PBE+D3(BJ) predicts that InGa2As2Sb (space group P3m1) (remark: doubtful) has a DOS near E_F (about ±0.4 eV) of 0.042 states/eV per atom. PW91 gives InGaSb2 (space group P3m1) (remark: doubtful: it includes the strain energy of another functional's geometry) a formation energy of -0.12 eV/atom. PBE gives the (100) surface of Na2BiSbO4 (space group C2) (11.8 Å film) a valence band maximum below the vacuum level of 5.48 eV. HSE06@PBE predicts that a freestanding sheet of MoSSe (space group Cm) (layer count 2) (remark: doubtful) has an electron affinity of 3.73 eV. PBE+D3(BJ) predicts that WSSe (space group P-3m1) has an average electron effective mass of 0.50 mₑ. r2SCAN gives a Cr substitutional on Si (Cr_Si) in sillimanite (Al2SiO5) (space group Pnma) (1 in every 4 substituted) a substitutional energy of 3.93 eV. PET-OMat-S (machine-learned potential) predicts that a neutral N vacancy defect (v_N) (site 1 of 2) in beta-Ta2N (27-atom cell, Ta-rich growth conditions) has an energy of formation of 0.13 eV. r2SCAN predicts that the α-CuInSe2 (110) surface (slab thickness = 4.1 Å) has an electron affinity of 3.89 eV. As measured, CuInSe2 (I-42d) has an electron affinity of 4.58 eV. LDA predicts that a sheet of HfZr2Se6 (space group P-31m) (1 layer) has a valence band maximum below the vacuum level of 5.81 eV. PET-OMAD-S (machine-learned potential) gives the (010) surface of LaAu (space group Cmcm) (5.7 Å film) a γ_surf of 0.62 J/m². PBE predicts that a (100) film of NiSi (about 8 Å thick, with Ge for the outermost Si) has a work function of 4.68 eV. r2SCAN gives B1 LiCl a B_0 of 36 GPa. Experiment gives it a bulk modulus of 29.8 GPa (rocksalt, 298 K, isothermal, from compiled compressibilities). r2SCAN gives a neutral Mg vacancy (site 2 of 2) in Mg3Zn2O5 (space group R-3m) (40-atom cell) a total magnetization of the cell of 2 Bohr magnetons and a highest spin moment of any atom of 0.216 Bohr magnetons. PBE predicts that the half-Heusler MgPtSb (110) surface (slab thickness = 6.7 Å) has an average nearest-neighbor distance of 2.677 Å, a z_max − z_min of the slab's atomic positions of 4.667 Å and a minimum nearest-neighbour distance of 2.610 Å. LAK predicts that Fe3Co2Ni3 (space group Pm) has a DOS near E_F (about ±0.4 eV) of 0.633 states/eV per atom, a spin polarisation in the vicinity of the Fermi level of -64.97 % and a highest spin moment of any atom of 2.979 Bohr magnetons. r2SCAN predicts that SnGeSb2Te5 (space group Cm) has a lattice constant a of 13.74 Å, a lattice parameter b of 6.181 Å and a c-axis length of 9.701 Å.